First-principles data

an O vacancy near the interface of HfO2 on GaAs(110), 0.0 Å into the GaAs from interface 1, the upper (110) face of GaAs against HfO2, at a site bonded to 1 Ga + 1 Hf
functional: HSE06
remark: one site in one model; this method missed its lab check
isotropic 69Ga hyperfine splitting constant of the atom bearing the most spin density, in the +1 charge state: 551.8 MHz

As vacancy near the heterointerface of In₀.₅Ga₀.₅P grown pseudomorphically on GaAs(001), 2.1 Å deep in GaAs, measured from interface 1, 4-fold coordinated by Ga
functional: HSE06
remark: one site in one model; this method missed its lab check
isotropic 69Ga hyperfine splitting constant of the atom bearing the most spin density, in the -2 charge state: 827.3 MHz

As vacancy near the heterointerface of In₀.₅Al₀.₅As grown pseudomorphically on In₀.₅Ga₀.₅As(001), 6.6 angstroms inside the In₀.₅Ga₀.₅As from interface 1, at a site with 2 Ga and 2 In bonds
functional: HSE06
remark: one site in one model; this method missed its lab check
isotropic 69Ga hyperfine splitting constant of the atom bearing the most spin density, in the 0 charge state: 1939.7 MHz

interstitial H near the interface of HfO2 on GaN(0001), 1.2 Å into the GaN from interface 1, the Ga face, (0001), of GaN against HfO2, bonded to 1 N at charge +1, bonded to 1 Ga + 1 Hf at charge -1
functional: HSE06
remark: one site in one model; the H stays a proton, with its electrons on the stack's own atoms; this method missed its lab check
isotropic 69Ga hyperfine splitting constant of the atom bearing the most spin density, in the 0 charge state: 2847.4 MHz

Si on Ga's site with added H near the interface of Si3N4 on the polar faces of GaN, 3.3 Å deep in GaN, interface 1, Ga-face (0001) GaN/Si₃N₄
functional: HSE06
remark: one site in one model; the passivant doesn't stay bonded at the defect; its depth differs with its charge; this method missed its lab check
isotropic 69Ga hyperfine splitting constant of the atom bearing the most spin density, in the +1 charge state: 2517.0 MHz

near-interface O vacancy in a-SiO₂/β-Ga₂O₃(2̄01), 1.0 Å into the β-Ga₂O₃ layer from interface 1, site with 3 gallium neighbours
functional: HSE06
remark: one site in one model; this method missed its lab check
isotropic 69Ga hyperfine splitting constant of the atom bearing the most spin density, in the +1 charge state: 1912.9 MHz